crystal, system, method, remark, core-level N 1s binding-energy shift (relative to N bonded to H and 2 C in gaseous HNEtMe) [eV]
alpha-quartz SiO₂(0001) bearing 9.7 geminal silanol groups per square nanometer, "N atom (in C3H10N, which has no bond to the surface; bonded to 2 H and 2 C; donating 2 H bonds to O) of reacted HNEtMe (turned into C3H10N (with H from the slab, with no bond to the surface)), 0.70 nm⁻² coverage", HSE06 ΔSCF on r2SCAN+rVV10 geometries, not checked against measurements; other products may be lower, 2.11